compound & symmetry & case & functional & energy of formation of the defect with the Fermi energy at the gap centre, in the growth limit that favours it [eV] & interstitial formation energy at mid-gap (elemental reference) [eV] \\
\hline
orthorhombic AsS$_{3}$Sb & No. 62 & sodium in an interstitial position & the study of a defect (r²SCAN+rVV10, against HSE06's band edges) & 0.40 & -1.95 \\